Formula; Space group; System; Theory; Remark; Result
decomposition of SiH₂I₂* to SiHI₂* + H* over Co/Si-terminated CoSi(100) in the presence of coadsorbed CO (3.4 nm⁻²); -; supercell area of 1.17 nm²; harmonic transition-state theory on RPBE//rev-vdW-DF2; an adsorbed state may be short-lived; "log10 of the forward rate constant in s⁻¹ (200 °C) 11.2; log10 of the forward rate constant in s⁻¹ (300 °C) 11.5; log10 of the forward rate constant in s⁻¹ (400 °C) 11.8"
reaction Zr(CH3O)* → Zr* + CH3O* on Al-terminated D023-ZrAl3(110); -; -; r²SCAN+rVV10//rev-vdW-DF2; this method puts whole depositions too far uphill; reaction energy (each species adsorbed separately) 0.41 eV
InGaZnO4; P2/m; N on O's site next to Si on Ga's site, with its cations ordered, on the O site with 2 Ga + 2 Zn neighbours at a mean 2.03 Å, net spin 1 μB at charge +3 and 0 μB at charge +2; HISS + one-dimensional multiphonon theory with HSE06 coupling; "the pair isn't bound at some charges; such values missed their lab check badly, and real capture can be far faster"; direct multiphonon capture cross-section at 300 K (electron capture at charge +3) 2.8e-15 cm²
cubic BN (F-43m) with Si on 3.12% of the B sites (2.7×10²¹ cm⁻³); -; periodic array of neutral dopants, at the undoped r2SCAN lattice, no spin-orbit coupling; LAK on r²SCAN geometries; the same calculation in HSE06 missed its lab check; "Fermi level above the valence band edge 6.015 eV; optical effective mass of the electrons 0.455 m_e; unscreened plasma energy 2.84 eV"